DFT-LDA gives nickel hydride (Fm-3m) a density of states within about 0.2 eV of the Fermi level of 0.386 states/eV per atom and a mean Fermi velocity of 4.377 10⁵ m/s. RPBE predicts that Zr2MoC (P6_3/mmc) has a density of states within about 0.2 eV of the Fermi level of 0.980 states/eV per atom. DFT-LDA predicts that RuCoSi (F-43m) has a density of states within about 0.2 eV of the Fermi level of 1.059 states/eV per atom, a mean Fermi velocity of 1.949 10⁵ m/s, a spin polarisation near the Fermi level of 1.90 % and a largest spin moment on one atom of 0.737 μB. r2SCAN meta-GGA gives WMoN (I-4m2) a density of states within about 0.2 eV of the Fermi level of 0.603 states/eV per atom, a Drude plasma energy (mean over directions) of 5.287 eV, a Drude plasma energy (in the basal plane) of 5.610 eV, a Drude plasma energy (along c) of 4.573 eV, a resistivity times mean free path, ρλ (mean over directions) of 8.458 10⁻¹⁶ Ω m² and a resistivity times mean free path, ρλ (in the basal plane) of 7.640 10⁻¹⁶ Ω m². Experiment gives unstrained Cu (Fm-3m) a plasma energy of 8.9 eV and a plasma energy of 9.3 eV (bulk, Drude parameter). DFT (PBEsol) predicts that fcc copper (-0.8% equibiaxial strain in (001)) has a density of states within about 0.2 eV of the Fermi level of 0.298 states/eV per atom, a mean Fermi velocity of 10.86 10⁵ m/s, a Drude plasma energy (mean over directions) of 9.117 eV, a Drude plasma energy (in the basal plane) of 9.113 eV, a Drude plasma energy (along c) of 9.124 eV and a resistivity times mean free path, ρλ (mean over directions) of 6.480 10⁻¹⁶ Ω m². DFT (PBEsol) predicts that ZrTi2C3 (I4/mmm) has a density of states within about 0.2 eV of the Fermi level of 0.140 states/eV per atom, a Drude plasma energy (along c) of 3.004 eV, a resistivity times mean free path, ρλ (mean over directions) of 31.62 10⁻¹⁶ Ω m², a resistivity times mean free path, ρλ (in the basal plane) of 32.09 10⁻¹⁶ Ω m² and a resistivity times mean free path, ρλ (along c) of 30.71 10⁻¹⁶ Ω m². DFT-LDA gives hcp cadmium metal (P6_3/mmc) (at 2 GPa) a density of states within about 0.2 eV of the Fermi level of 0.251 states/eV per atom. DFT (PBEsol) gives hexagonal PtSn a density of states within about 0.2 eV of the Fermi level of 0.364 states/eV per atom, a mean Fermi velocity of 9.816 10⁵ m/s, a Drude plasma energy (mean over directions) of 7.288 eV, a Drude plasma energy (in the basal plane) of 7.942 eV, a Drude plasma energy (along c) of 5.760 eV and a resistivity times mean free path, ρλ (mean over directions) of 10.15 10⁻¹⁶ Ω m². PBE+SOC gives B2 VRu a density of states within about 0.2 eV of the Fermi level of 1.643 states/eV per atom and a mean Fermi velocity of 2.907 10⁵ m/s. DFT (PBE) predicts that HfMoN (P3m1) has a density of states within about 0.2 eV of the Fermi level of 0.309 states/eV per atom and a mean Fermi velocity of 5.718 10⁵ m/s. vdW-DF predicts that D022 TaGa3 (lattice fixed to that of TaAl3) has a density of states within about 0.2 eV of the Fermi level of 0.236 states/eV per atom. rev-vdW-DF2 predicts that kotulskite (palladium monotelluride) (P6_3/mmc) (at 1 GPa) has a density of states within about 0.2 eV of the Fermi level of 0.499 states/eV per atom and a mean Fermi velocity of 5.782 10⁵ m/s. DFT (PBEsol) gives HfAu2Al (Fm-3m) a density of states within about 0.2 eV of the Fermi level of 0.307 states/eV per atom, a shear modulus (Hill average) of 25.49 GPa, a Young's modulus (Hill average) of 72.61 GPa, an elastic constant C11 of 175.2 GPa, an elastic constant C12 of 152.4 GPa and an elastic constant C44 of 43.27 GPa. r2SCAN meta-GGA gives TiCd (P4/nmm) (+2% equibiaxial strain in (001)) a density of states within about 0.2 eV of the Fermi level of 0.628 states/eV per atom, a mean Fermi velocity of 3.377 10⁵ m/s, a Drude plasma energy (mean over directions) of 3.991 eV, a Drude plasma energy (in the basal plane) of 4.114 eV, a Drude plasma energy (along c) of 3.732 eV and a resistivity times mean free path, ρλ (mean over directions) of 15.90 10⁻¹⁶ Ω m². DFT (PBEsol) gives ordered Ta0.75Nb0.25C (P4/mmm) a density of states within about 0.2 eV of the Fermi level of 0.308 states/eV per atom, a shear modulus (Hill average) of 215.9 GPa, a Young's modulus (Hill average) of 534.4 GPa, an elastic constant C11 of 611.9 GPa, an elastic constant C12 of 277.6 GPa and an elastic constant C13 of 123.3 GPa. DFT (PBEsol) gives B2 HfRu a density of states within about 0.2 eV of the Fermi level of 0.229 states/eV per atom, a mean Fermi velocity of 7.250 10⁵ m/s, a Drude plasma energy (mean over directions) of 4.398 eV and a resistivity times mean free path, ρλ (mean over directions) of 20.98 10⁻¹⁶ Ω m².